compound & space group & method & result \\
\hline
Cs2LiCuH4 & Fddd & r2SCAN & field gradient Vzz (Cs) -7.98 ×10²¹ V/m²; field gradient's asymmetry (Cs) 0.82; quadrupole coupling size (Cs) 0.661 MHz; highest NQR line (Cs) 0.132 MHz; field gradient Vzz (Li) -0.26 ×10²¹ V/m²; field gradient's asymmetry (Li) 0.08 \\
NpMgTlCl$_{6}$ & P$\bar{3}$1c, #163 & r²SCAN+U & field gradient Vzz (Tl) -2.07 ×10²¹ V/m²; field gradient's asymmetry (Tl) 0.00; field gradient Vzz (Mg) -0.041 ×10²¹ V/m²; field gradient's asymmetry (Mg) 0.00; quadrupole coupling size (Mg) 0.199 MHz; highest NQR line (Mg) 0.060 MHz \\
AuHfLi & P4/nmm, #129 & r2SCAN & field gradient Vzz (Li) -0.01 ×10²¹ V/m²; field gradient Vzz (Hf) 10.7 ×10²¹ V/m²; field gradient's asymmetry (Hf) 0.00; quadrupole coupling size (Hf) 869 MHz; highest NQR line (Hf) 186 MHz \\
Au$_{2}$AgY$_{5}$ & I4/mcm, #140 & r2SCAN & field gradient Vzz (Ag) 5.09 ×10²¹ V/m²; field gradient's asymmetry (Ag) 0.00 \\